Computed values

Q: What does r²SCAN give for Sn2GeSi (Pm) (-3% uniaxial strain along [001])?
A: The calculated band gap is 0.0 eV.

Task: estimate the r²SCAN result for SnGe₄Si (#156).
Answer: bulk modulus 67 GPa